DFT results

Within optB86b-vdW on r²SCAN geometries, ruthenium diffusion by exchange with a vacancy in TaSi2 (P6222) (substituting for Ta, as a complex with a vacant Ta site) (remark: the same calculation in r2SCAN missed its lab check; an upper bound) is found to have an activation energy of diffusion at a fixed vacancy concentration of 5.35 eV. Within rev-vdW-DF2, CHCHCHCHC(C)O adsorbed on Ir(211) (remark: this method missed its lab check) is found to have a reaction energy to form it from the gases CH4, H2O and H2 of 5.35 eV. an isolated system of one neutral sulfur atom and one neutral osmium atom (head-on impact, CM-frame energies, lowest electronic state obtained) was studied in scalar-relativistic PBE0 (remark: not checked against measurements; lacks spin-orbit coupling, which matters here), where its classical turning point at 1 eV equals 1.622 angstrom, its classical turning point at 3 eV equals 1.568 angstrom, its classical turning point at 10 eV equals 1.449 angstrom, its classical turning point at 30 eV equals 1.277 angstrom and its classical turning point at 100 eV equals 1.045 angstrom. hydrogen interstitial defect in amorphous In-Ga-Zn oxide of metal composition In:Ga:Zn = 2:2:1 (structure 5, 168 atoms per cell, E_F = E_C, μ = ½E(H2)) was studied in r2SCAN (remark: a learned potential made the glass; not checked against measurements; the trap may ionise in a larger cell; includes a lasting rearrangement of the glass), where its formation energy of a hydroxyl with two nearby trapped electrons at the most stable site in charge state -1 equals 0.31 eV. V_Ga decorated with H near the a-HfO2/a-InGa3Zn2O8 interface (3.0 angstroms inside the InGa3Zn2O8 (amorphous) from interface 1) was studied in HSE06 (remark: one site in one model; a metastable level; the glass itself may hold the carrier; includes a wider rearrangement of the stack; this method missed its lab check), where its (0/-1) charge transition level above the VBM of amorphous InGa3Zn2O8 equals 2.57 eV. Al on Pd's site paired with one Pd vacancy in PdAl (P213) was studied in r²SCAN + transition-state theory with r²SCAN vibrations (remark: this method missed its lab check on diffusion in compounds), where its lg D of the migrating defect, D in cm² s⁻¹, 300 °C equals -20.6. Within HSE06, Mo on Al's site in alpha-Al2O3 (R-3c) is found to have a luminescence band width at 300 K for capture of an electron by the defect with charge +1 of 0.80 eV. Within HSE06-D3(BJ)//r²SCAN+rVV10, the reaction Cl(g) + H* → HCl(g) (abstraction by a radical) at a surface Ge atom on hydrogen-terminated Ge(111) surface (1.25 nm² surface cell) (remark: not checked against measurements) is found to have a reactant adsorption energy (negative if bound) of -1.39 eV, a reaction energy from separated reactants to separated products of -1.19 eV, an energy of the adsorbed products relative to the separated reactants, before desorption of -1.49 eV and a desorption energy of the gas-phase product of 0.30 eV. Within PBE0-D3(BJ)//ωB97X-D3(BJ), the gas-phase dissociative electron attachment e⁻ + B(iPr)Cl2 → BCl2⁻ + iPr (remark: not checked against measurements) is found to have a thermodynamic threshold (T = 0 K) of 2.87 eV. the gas-phase dissociative electron attachment e⁻ + CoCl2(py) → CoCl(py)⁻ + Cl (py: pyridine) was studied in r²SCAN-D4//ωB97X-D3(BJ) (remark: not checked against measurements; a ground state's spin is unsure), where its thermodynamic threshold (T = 0 K) equals 2.57 eV. Within r2SCAN, Mo on Al's site in YAl3N4 (Cm) (an ordered alloy, on the 2a site with 4 N neighbours at a mean 1.95 Å) (remark: the spin is unsure) is found to have a number of unpaired electrons in the +3 charge state of 0.0, a number of unpaired electrons in the +2 charge state of 1, a number of unpaired electrons in the +1 charge state of 2, a Mo site-projected magnetic moment inside the PAW augmentation sphere, defect charge +2 of 0.72 Bohr magnetons and a Mo site-projected magnetic moment inside the PAW augmentation sphere, defect charge +1 of 1.48 Bohr magnetons. Within RPBE//rev-vdW-DF2, SiClI3(a) → SiClI2(a) + I(a) on the Si-terminated (10-12) face of NbSi2 (remark: the surface itself rearranges; the reactant is unbound in this method, so this means little) is found to have a barrier height from the adsorbed reactant to the transition state of 0.17 eV. Copper diffusion by exchange with a vacancy in W (Pm-3n) (substituting for W, as a complex with a vacant W site) was studied in optB86b-vdW on r²SCAN geometries (remark: not checked against measurements), where its migration barrier in all three dimensions equals 2.84 eV, its highest saddle-point energy for solute jumps, relative to the most stable solute–vacancy pair equals 2.44 eV and its solute–vacancy binding energy (positive = attractive) equals 0.13 eV. Within r²SCAN+rVV10, the reaction O-H* + TiCl4 → O-TiCl3* + HCl (first ligand exchange) on hydroxylated monoclinic HfO2(-111), with 2.3 terminal OH and 2.3 bridging OH per nm² (1.31 nm² cell) (remark: not checked against measurements) is found to have a reactant adsorption energy (negative if bound) of -1.90 eV, a reaction energy from separated reactants to separated products of -1.79 eV, an energy of the adsorbed products relative to the separated reactants, before desorption of -2.16 eV and a desorption energy of the gas-phase product of 0.36 eV. A Cl atom (bonded to Ti of the surface) of reacted SiCl4 (split into Cl3Si (on Si and Ti) and Cl (on Ti)) on clean C54 TiSi2(001) surface (adsorption density 0.64 nm⁻²) was studied in PBEsol ΔSCF on r²SCAN+rVV10 geometries (remark: not checked against measurements; the thin slab distorts; the surface is metastable, as it has a lower form; other products may be lower), where its Cl 2p3/2 BE shift (after adding the work function of the surface without adsorbates, reference: Cl attached to Si in SiCl4 vapor) equals -4.72 eV. The reaction B-O + H2O → B-OH + H-O of one molecule with one B-O bond in amorphous Si30B8O72 (borosilicate glass, 4 B : 15 Si) (at a representative 1.36 Å B–O bond, attacked B coordinated by 3 O, leaving O by 1 B and 1 Si, B–O–Si angle 150°) was studied in transition-state theory on r²SCAN+rVV10 (remark: not checked against measurements; the glass is a bond-switching model; may be several orders of magnitude too high; no tunnelling or back reaction), where its log10 of the reaction rate constant k in s⁻¹ at 25 °C, starting from the molecular precursor state beside the bond equals -4.3 and its log10 of the reaction rate per bond in s⁻¹ at 25 °C, in equilibrium with the gas at 1 bar equals -4.6. an isolated system of one neutral cesium atom and one neutral iridium atom (ΔE = E_pair − ΣE_atom, lowest electronic state identified) was studied in scalar-relativistic LDA (remark: not checked against measurements; lacks spin-orbit coupling, which matters here), where its interaction energy at a separation of 2 Å equals -1.157 eV, its interaction energy at a separation of 2.2 Å equals -2.546 eV and its interaction energy at a separation of 2.4 Å equals -2.988 eV. a perovskite cell of 8 SrTiO3 units with co-substitution of 2 Sr by Y and 2 Ti by Al (one SQS supercell relaxed to zero stress, P1 symmetry) was studied in HSE06 on r²SCAN+rVV10 geometries (remark: not checked against measurements), where its calculated E_gap equals 3.7 eV. oxygen-deficient Ga-doped rutile TiO2 (2 Ti-site Ga and 1 O vacancy in 8 f.u.) (lowest-energy arrangement considered, 0% biaxial epitaxial strain, (001) film, space group Cm, No. 8) was studied in HSE06 on r²SCAN+rVV10 geometries (remark: not checked against measurements), where its calculated E_gap equals 3.7 eV. Within scalar-relativistic r²SCAN, an isolated system of one neutral neon atom and one neutral aluminum atom (stationary Ne atom bombarded by Al at the stated lab energy, classical treatment, repulsive wall only, lowest state found) (remark: not checked against measurements) is found to have a nuclear stopping power per unit atomic number density at 234 eV of 255 eV Å², a nuclear stopping power per unit atomic number density at 701 eV of 422 eV Å², a nuclear stopping power per unit atomic number density at 2337 eV of 563 eV Å² and a nuclear stopping power per unit atomic number density at 7011 eV of 674 eV Å². Within HSE06 on r²SCAN geometries, an O atom (bonded to 1 In, 1 Ga and 2 Zn; 3.38 Å from the defect) at an O vacancy holding two H (charge 0; as two H on metals; the missing O was bonded to 2 In, 1 Ga and 1 Zn; nearest metals Ga at 1.7 Å, Zn at 2.1 Å, In at 2.5 Å, In at 2.8 Å and Ga at 2.9 Å) in underdense amorphous InGaZnO4 of density 5.53 g/cm³ (remark: such values missed their lab check; a learned potential made the glass) is found to have a C_Q (e²qQ/h) of ¹⁷O of 3.87 MHz. The reaction O-Sn(NMe2)3* + O3 → O-Sn(NMe2)2(NMeCH2-OOOH)* (oxidant's insertion; following O-H* + Sn(NMe2)4 → O-Sn(NMe2)3* + HNMe2; the grafted Sn is bonded to one O of the surface) on α-cristobalite SiO2(101) surface with a single-silanol density of 4.9 nm⁻² (1.63 nm² surface cell) was studied in RPBE//r²SCAN+rVV10 (remark: not checked against measurements; a higher saddle may lie on the way; a lower path may exist; one determinant describes ozone poorly), where its E_TS relative to separated reactants equals -0.01 eV and its reverse barrier from an intermediate equals 1.57 eV. Within rev-vdW-DF2//r²SCAN+rVV10, the reaction MoO2Cl* + H2 → MoHOCl(OH)* on amorphous TiO2 with an OH density of 4.1 per nm², holding the product of O-H* + MoO2Cl2 → O-MoO2Cl* + HCl (1.46 nm² supercell) (remark: not checked against measurements; one patch of a glass that a learned potential made; the precursor's own reaction is doubtful) is found to have an activation energy from the adsorbed state of 1.54 eV, an E_TS relative to the separated reactants of 1.50 eV and a final-state energy with products adsorbed, relative to reactants at infinite separation of 0.20 eV. Within B2GP-PLYP-D3(BJ)//ωB97X-D3(BJ), Cl atom loss from gaseous GeH2Cl to form GeH2 (remark: not checked against measurements) is found to have a bond cleavage energy at 0 K of 3.03 eV. the dissociative attachment process e + H2CS → H⁻ + HCS in the gas phase was studied in CCSD(T)//ωB97X-D3(BJ) (remark: not checked against measurements), where its thermodynamic threshold (T = 0 K) equals 3.18 eV. a substrate-free ZrO2 film 3 cation layers thick, cut parallel to the (111) plane of the cubic Fm-3m crystal (no adsorbates, symmetry imposed) was studied in r²SCAN+rVV10 (remark: this method missed its lab check; keeps its phase only while its symmetry is held), where its relative change in interlayer spacing from the bulk value for cation layers 1 and 2 (layer 1 at the surface, mean of the two faces) equals -1.2 %. Within r²SCAN+rVV10, bis(ethylbenzene)molybdenum adsorbed on Si(100) (2×1) reconstructed surface with every dimer atom capped by one H (1.18 nm² supercell) (remark: not checked against measurements; a structure isn't fully relaxed; an electron probably moves on adsorption; crowded by its periodic images) is found to have an energy change on adsorption of the intact molecule (negative if bound) of -0.73 eV. H⁺ dissociation from aqueous [TeOF3(OH)2]⁻ to form [TeO2F3(OH)]²⁻ was studied in DLPNO-CCSD(T)/CBS//B3LYP-D4 plus ωB97M-V/SMD solvation with no outer waters and a literature proton hydration energy (remark: the same calculation in ωB97M-V/SMD missed its lab check; the method's mean absolute error on like measurements is 4.4 log units), where its acidity constant pK_a at 25 °C equals 10.4. Within r²SCAN+rVV10, NH2 adsorbed on bare Ti(0001) (coverage 0.84 per nm², reacted: split into NH (on Ti) and H (on Ti), 1 N-H bond opened) (remark: this method missed its lab check; the slab's magnetism is unchecked; the slab's magnetism is probably much exaggerated; other products may be lower) is found to have an E_ads for reactive adsorption from the gas phase (negative if exothermic) of -6.07 eV. the gas-phase DEA reaction RuO2I2 + e⁻ → RuOI2⁻ + O was studied in B2GP-PLYP-D3(BJ)//ωB97X-D3(BJ) (remark: not checked against measurements), where its thermodynamic threshold (T = 0 K) equals 1.74 eV. An O atom (bonded to 2 In and 1 Ga; 3.13 Å from the defect) at an O vacancy (charge 0; the missing O was bonded to 3 In; nearest metals In at 1.8 Å, In at 1.8 Å, In at 2.1 Å, Ga at 3.6 Å and Zn at 3.7 Å) in amorphous mixed oxide of indium, gallium and zinc in the atomic proportions 3:1:2 was studied in r2SCAN (remark: such values missed their lab check; a learned potential made the glass), where its C_Q (e²qQ/h) of ¹⁷O equals 5.17 MHz and its quadrupole asymmetry parameter η equals 0.26. OH⁻ attack on Si(SiH3)2(OH)-H (a cluster representing silicon) with Si–H cleavage in water (1 M etchant, 3 more waters treated explicitly, associative channel) was studied in LC-ωPBE-D3(BJ)/SMD//B3LYP-D4 (remark: this method missed its lab check), where its relative Gibbs energy of the pre-reactive complex (25 °C, separated reactants as zero) equals -9.2 kJ/mol, its Gibbs energy of activation Δ‡G for TS1 measured from the isolated reactants (formation of the Si-O bond, 25 °C) equals 46.7 kJ/mol, its Gibbs free energy of the intermediate (adduct) relative to the separated reactants at 25 °C equals 19.4 kJ/mol, its ΔG(separated reactants → TS2) at 25 °C (2 H transfers with Si–H bond breaking) equals 45.5 kJ/mol and its G(product complex) − G(separated reactants) at 25 °C equals -76.4 kJ/mol.